We ran r2SCAN molecular dynamics on the recoil ejection of Si(OH) from the surface of Si(111), with one OH on each top Si atom (kick along the outward normal to the group Si(OH) as a whole, which has 3 Si-Si bonds to the surface and whose Si lies 2.15 Å below the highest atom, 1.15 nm² cell at 0 K, one trajectory after a recoil of 7.871 eV) and found that its Si(OH) displacement along the outward normal at t = 113.8 fs is 3.51 angstrom.
We ran ωB97X-D3(BJ) on the transition state of the gas-phase ligand exchange Rh(C2H4)2(acac) + Al(CH3)3 → Rh(C2H4)2(CH3) + Al(acac)(CH3)2 (singlet path, step 2 of 2; acac: acetylacetonate) and found that its unsigned imaginary frequency ν$_i$ is 70 1/cm, its Rh–Al bond length (additional bond between the reactants) is 2.62 angstrom, its Mayer bond order of the additional Rh–Al bond between the two reactants is 0.27 and its Hirshfeld partial charge summed over the first reactant's atoms is 0.20 e.
When the metal stack of fcc Al(111), 4 atomic planes of hexagonal close-packed Ru(0001), and fcc Al(111) (stacked bottom to top, max. strain 3%, parallel close-packed directions, aligned electrodes) is calculated with r2SCAN + Landauer transport (remark: this method missed its lab check on sharp joins of pure metals; an idealized interface), the RA product is 1.41 fΩ m², the average probability of electron reflection is 67.0 % and the area-normalized Landauer conductance is 0.4741 ×10¹⁵ S/m².
When the scission by HF(aq) with HCl(aq) of the Si–N bond in the Si(NHSiH$_3$)$_2$(OH)-NHSiH$_3$ cluster model of SiN_x (1 M pre-complexed etchant, +3 explicit H2O, associative route, alternative to the lowest route found) is calculated with ωB97M-V/C-PCM//B3LYP-D4 (remark: this method missed its lab check; ωB97M-V's Si-N barriers are far below those from measured etch rates), the Gibbs free energy barrier at 25 °C (largest rise from the reactants or any preceding minimum) is 29.6 kJ mol⁻¹.
When a C atom (bonded to 3 H and C; C-C 1.53 Å; one of 2 alike) of gaseous N,N'-diisopropylacetamidine (HiPr-amd) (free gas-phase molecule) is calculated with r2SCAN+rVV10, the length of the C–H bond is 1.09 angstrom.
We ran RPBE-D3//r2SCAN+rVV10 on AlMe3 adsorbed on amorphous Al2O3 with 7.2 F per nm² (molecularly adsorbed at 0.90 per nm²) (remark: not checked against measurements; partly dissociated, with a bond stretched by over 18%; one small patch, and a learned potential made the glass; counts from the monomer, though the vapour can be largely dimers; the surface is metastable, as it has a lower form; at best metastable, as a reacted form is lower in r2SCAN+rVV10; a bond of the surface opens) and found that its ΔE$_{ads}$ (negative means binding) is -1.32 eV.
When a surface Ru atom (bonded to H and 9 Ru, and to Si of the adsorbate; 1.1 Å below the adsorbate-free surface's top heavy atom) beside intact adsorbed SiH3 on (2×2)-O/Ru(0001) (0.25 ML, hcp hollow) (adsorbed at an areal density of 0.99/nm²) is calculated with RPBE ΔSCF on r2SCAN+rVV10 geometries (remark: its lab check passed, but had no case like this; at best metastable, as a reacted form is lower), the E$_B$(Ru 3d5/2) (E$_F$ = 0, calibrated to one experimental line) is 279.69 eV and the Ru 3d5/2 binding energy shift relative to the substrate peak is -0.31 eV.
When an O atom (bonded to 1 In and 3 Zn; 3.65 Å from the defect) at an O vacancy (charge +2; the missing O was bonded to 2 In and 2 Zn; nearest metals In at 2.4 Å, Zn at 2.7 Å, In at 2.8 Å, Zn at 3.2 Å and In at 3.6 Å) in amorphous oxide with a metal composition of In:Ga:Zn = 2:1:2 is calculated with LAK on r2SCAN geometries (remark: such values missed their lab check; a learned potential made the glass; includes a lasting rearrangement of the glass), the ¹⁷O QCC (C_Q) is 2.61 MHz.
When N on O's site in amorphous In-Ga-Zn oxide (In:Ga:Zn = 4:2:3) (at an O site originally bonded to Ga at 1.88 Å, Zn at 2.05 Å, Zn at 2.06 Å, In at 2.41 Å) is calculated with DD-PBE0 (remark: a learned potential made the glass; not checked against measurements, and a related check on crystals missed; one site in one model), the transition level (-/+) below E$_c$ is 1.48 eV and the transition level (-/+) above E$_v$ is 1.74 eV.
When F-atom loss on electron ionization of gaseous CoF$_2$(NH$_2$) (products: CoF(NH$_2$)⁺ + F + 2 e⁻) is calculated with r2SCAN-D4//ωB97X-D3(BJ) (remark: not checked against measurements; a ground state's spin is unsure), the reaction threshold energy from thermochemistry at 0 K is 12.94 eV.
We ran ωB97M-V//ωB97X-D3(BJ) on gaseous TiMeCl2⁺ (cation of: dichloro(methyl)titanium) and found that its ground-state multiplicity is 1.
When the gas-phase dissociative ionization e⁻ + TaCl2(OEt) → TaCl2 + OEt⁺ (rearranged) + 2 e⁻ is calculated with B2GP-PLYP-D3(BJ)//ωB97X-D3(BJ) (remark: not checked against measurements; a ground state's spin is unsure), the reaction threshold energy from thermochemistry at 0 K is 11.50 eV.